* tetragonal AsLiMn2Te [#129]: r2SCAN+rVV10 density 4.79 g/cm^3, energy above the convex hull of competing phases 27 meV atom⁻¹, cohesive energy E_c 3.46 eV per atom
* tetragonal KAlF4 (potassium aluminum tetrafluoride) [#127]: r2SCAN+rVV10 density 3.09 g/cm^3, energy above the convex hull of competing phases -17 meV atom⁻¹, cohesive energy E_c 5.06 eV per atom
* monoclinic BiKO2 [#15]: r2SCAN+rVV10 density 6.31 g/cm^3, cohesive energy E_c 3.84 eV per atom
* LaMg2Zn4 [P4/nmm]: r2SCAN meta-GGA density 5.42 g/cm^3, cohesive energy E_c 2.15 eV per atom, total DOS at the Fermi energy 0.386 per eV per atom